r2SCAN predicts that Sc3YSb3Te (Imma) has a ΔEf of -1.25 eV per atom.
PBEsol predicts that gallium(III) selenide (R-3) has a ΔEf of -0.39 eV per atom. When Ga2Se3 (phase not stated) is measured, the formation enthalpy is -406 kJ/mol.